{"compound": "elementary step CH2C(O)CHCO* + O* → CHC(O)CHCO* + OH* on Ru(10-11)", "method": "r2SCAN+rVV10//rev-vdW-DF2", "remark": "the same calculation in rev-vdW-DF2 missed its lab check", "activation energy relative to the separately adsorbed reactants [eV]": 1.81}
{"compound": "the reaction CH2CC* + O* → CHCC* + OH* on Mo(321)", "method": "optB88-vdW//rev-vdW-DF2", "remark": "the same calculation in rev-vdW-DF2 missed its lab check", "activation energy relative to the separately adsorbed reactants [eV]": 1.52}
{"compound": "reaction Rh(hfac)* + H* → Rh* + Hhfac* on Rh(111)", "system": "Hhfac: hexafluoroacetylacetone (enol), hfac: hexafluoroacetylacetonate", "method": "RPBE//rev-vdW-DF2", "remark": "the saddle is only one stage's, and another may be higher; DFT didn't follow the whole path", "activation energy relative to the separately adsorbed reactants [eV]": 1.12}